the aqueous cleavage of the Si-O bond of SiH(SiH3)2-OH (a cluster model of silicon) by H3PO4 (3 further explicit waters, etchant at 1 mol/L, an alternative to the lowest path found, associative path) was studied in PBE0-D3(BJ)/SMD//B3LYP-D4 (remark: this method missed its lab check; rough, as a constrained structure stands in for a saddle), where its effective activation Gibbs energy at 25 °C (maximum rise above the lowest preceding minimum, reactants included) equals 57.5 kJ mol⁻¹. A surface Hf atom (bonded to 5 O, and to 2 F of the adsorbate; 0.4 Å below the adsorbate-free surface's top heavy atom) beside reacted XeF2 (split into Xe (on Hf) and 2 × F (on Hf)) on bare monoclinic HfO2(-111) (coverage 0.76 per nm²) was studied in r²SCAN ΔSCF on r²SCAN+rVV10 geometries (remark: its lab check passed, but had no case like this; its calibration, in a metal, may not carry over; other products may be lower; less sure for a transition metal in a compound), where its Hf 4f7/2 core-electron binding energy (CEBE) from the adsorbate-free substrate's vacuum level on a scale anchored to one measured line equals 21.61 eV.